Simulation summary

| formula | symmetry | functional | result |
|---|---|---|---|
| calcite LuBO3 | R-3c | hybrid DFT (HSE06) | min[E_CB2(k) − E_CB1(k)] for k near the CBM (HSE06, up to 5 eV) 1.32 eV |
| tetragonal Cd1 In2 P4 Sn1 | I4̄2m | DFT (r2SCAN) | donor level depth EC − ED (hydrogenic model) 6.0 meV; orbit radius of a donor electron in the hydrogenic model 91.5 Å; static relative permittivity εr screening a point charge 13.0 |